First-principles data

DFT-r2SCAN predicts that an O atom (bonded to 3 In; 3.44 Å from the defect) at an O vacancy holding one H (charge -1; as H on metal; the missing O was bonded to 1 In and 2 Ga; nearest metals Ga at 1.5 Å, In at 1.6 Å, Ga at 2.3 Å, Ga at 3.3 Å and In at 3.4 Å) in amorphous In-Ga-O with In:Ga = 1:2 (remark: such values missed their lab check; a learned potential made the glass; metals trap two of the electrons, and in HSE06 such forms are almost never as stable as charge +1) has a ¹⁷O NMR quadrupolar coupling parameter C_Q of 4.78 MHz and an asymmetry parameter η of the electric field gradient tensor of 0.59.

HSE06 on r2SCAN geometries predicts that an O atom (bonded to 2 Ga and 1 Zn; 3.98 Å from the defect) at interstitial H (charge -1; as a hydroxyl; nearest metals Ga at 2.3 Å, Ga at 2.4 Å, Ga at 2.6 Å, Zn at 2.7 Å and Ga at 3.1 Å) in amorphous Ga-Zn oxide (Ga:Zn = 5:1) (remark: such values missed their lab check; a learned potential made the glass; metals trap two of the electrons) has a ¹⁷O NMR quadrupolar coupling parameter C_Q of 5.61 MHz.